compound  case  theory  remark  result
Rh(100) with one Rh atom 3.7 Å below the surface replaced by Hf  -  RPBE on rescaled rev-vdW-DF2 geometries  the same calculation in rev-vdW-DF2 missed its lab check on pure metals  substitution energy (Hf taken from solid Hf, Rh returned to solid Rh) -2.25 eV
Ru(0001) with one Ru atom 2.1 Å below the surface replaced by B  -  RPBE on rescaled rev-vdW-DF2 geometries  the same calculation in rev-vdW-DF2 missed its lab check on pure metals  substitution energy (B taken from gaseous BH3 minus 3/2 H2, Ru returned to solid Ru) 0.76 eV; segregation energy (from the like site 4.2 Å deep, negative if this site is favored) -0.37 eV
substitutional chlorine impurity on a host site 2.2 Å below the stepped (211) face of iridium  off-site relaxation of Cl  rev-vdW-DF2  this method missed its lab check on pure metals; metastable, as the impurity lies over 1 eV lower away from the site  substitution energy (Cl taken from gaseous HCl minus ½ H2, Ir returned to solid Ir) 4.37 eV; segregation energy (from the like site 4.6 Å deep, negative if this site is favored) -0.44 eV
Co/Si-terminated CoSi(100) with one Co atom 0.9 Å below the surface replaced by Mg  off-site relaxation of Mg  r2SCAN+rVV10 on rescaled rev-vdW-DF2 geometries  the same calculation in rev-vdW-DF2 missed its lab check on pure metals; the slab may have a lower magnetic state; the clean slab may be magnetic  substitution energy (Mg taken from solid Mg, Co returned to ferromagnetic solid Co) 0.46 eV